Simulation summary

| Crystal | Symmetry | System | Functional | Surface energy [J/m2] |
|---|---|---|---|---|
| In$_{2}$SiS$_{3}$(01$\bar{1}$) surface | P$\bar{1}$ | terminated by In over InS | r²SCAN+rVV10 | 0.20 |
| Sn$_{5}$Te$_{6}$(131) surface | C2/m | terminated by Sn$_{5}$Te$_{6}$ over Sn$_{5}$Te$_{6}$ | r²SCAN+rVV10 | 0.32 |
| pseudowollastonite-type SrSiO$_{3}$(110) surface | - | terminated by a half layer of Sr over O | DFT-r2SCAN | 0.86 |
| Mg$_{2}$TaN$_{3}$(110) surface | C2/c | terminated by MgN over Mg | DFT-r2SCAN | 1.61 |
| SrCa$_{3}$Sn$_{2}$(010) surface | Pmc2$_{1}$ | terminated by Sr over Sn | DFT-r2SCAN | 0.68 |
| BiCuO$_{2}$(010) surface | P2$_{1}$/m | terminated by BiCuO$_{2}$ over BiCuO$_{2}$ | r²SCAN+rVV10 | 0.69 |
| Ti5Si4 | P41212 | (110) surface, ending in half a plane of Ti over 2 Si | DFT-r2SCAN | 2.10 |
| LaNi$_{2}$AsN(112) surface | Cmcm | terminated by Ni over As | DFT-r2SCAN | 0.94 |
| Cs$_{2}$CoO$_{3}$(010) surface | Cmce | terminated by Cs over O | r²SCAN+U | 0.14 |
| triclinic UTe₄Br₅ | P1̄ | (010) face, terminated by Br over Br and Te | r²SCAN+rVV10 | 0.19 |
| hieratite (K$_{2}$SiF$_{6}$) | - | (111) surface plane, terminated by K over 3 F | DFT-r2SCAN | 0.15 |
| RbPbIO$_{6}$(0001) surface | P6$_{3}$22 | terminated by a half layer of Rb over 3 O | DFT-r2SCAN | 0.30 |
| YScCu(101) surface | Pnma | terminated by YCu over Y | DFT-r2SCAN | 1.23 |
| Sc2ZrCu | P4/mmm | (100) surface, ending in half a plane of Sc over ZrCu | DFT-r2SCAN | 1.69 |
| Ru$_{2}$PdGa$_{3}$(010) surface | Cmmm | terminated by Ga over Ru | DFT-r2SCAN | 1.72 |
| danburite (CaSi$_{2}$B$_{2}$O$_{8}$) | - | (001) surface plane, terminated by Si$_{2}$O$_{2}$ over O | DFT-r2SCAN | 0.99 |
| KBaFeO$_{3}$(001) surface | Cmce | terminated by O over Ba | r²SCAN+U | 0.63 |
| fluoro-tremolite Ca$_{2}$Mg$_{5}$Si$_{8}$O$_{22}$F$_{2}$(010) surface | - | terminated by a half layer of O over Ca | DFT-r2SCAN | 1.17 |
| PdAu$_{4}$In$_{2}$(110) surface | Cmmm | terminated by a half layer of Au over AuIn | DFT-r2SCAN | 0.87 |
| ScAu2In | Fm-3m | (100) surface, ending in half a plane of Au over ScIn | DFT-r2SCAN | 1.32 |
| Y$_{3}$As$_{2}$P(0001) surface | P$\bar{3}$m1 | terminated by a half layer of Y over As, Y and P | DFT-r2SCAN | 1.88 |
| BaLaAgTe$_{3}$(011) surface | Cmcm | terminated by Ag over Te | r²SCAN+rVV10 | 0.51 |
| Sc4PSe2S | P2/m | (111) surface, ending in Sc4PSe2S over Sc4PSe2S | DFT-r2SCAN | 0.66 |
| Co$_{3}$Ni(111) surface | Pm$\bar{3}$m | terminated by Co$_{3}$Ni over Co$_{3}$Ni | DFT-r2SCAN | 2.31 |
| Ba$_{2}$ErCl$_{7}$(010) surface | P2$_{1}$/c | terminated by Cl over Ba | r²SCAN+rVV10 | 0.48 |
| C$_{14}$H$_{14}$Cl$_{2}$N$_{4}$Pb(102) surface | P2/c | terminated by H over H and CH$_{2}$Cl | r²SCAN+rVV10 | 0.12 |
| Gd$_{3}$(BO$_{3}$)S$_{3}$(011) surface | P$\bar{1}$ | terminated by S over O | DFT-r2SCAN | 0.75 |
| Cr$_{2}$IrB$_{2}$(010) surface | Pnnm | terminated by B over Ir | DFT-r2SCAN | 3.34 |
| thortveitite-type Mn$_{2}$As$_{2}$O$_{7}$(010) surface | - | terminated by Mn over 2 O | r²SCAN+U | 0.75 |
| tetragonal YNbO$_{4}$(112) surface | I4$_{1}$/a | terminated by O over 2 O | DFT-r2SCAN | 1.19 |
| PdSe$_{2}$O$_{5}$(310) surface | C2/c | terminated by Se (out of SeO$_{2}$) over 2 O, O, 2 O (out of SeO$_{2}$) and Pd$_{2}$Se$_{2}$ | r²SCAN+rVV10 | 0.30 |
| Pb5(PO4)3Cl | P63/m | (10-12) surface, ending in O (out of Pb2O) over half a plane of Pb2O2, O, half a plane of Pb2P2O2, half a plane of Pb2O2, 2 Pb (out of Pb2O) and O | DFT-r2SCAN | 0.33 |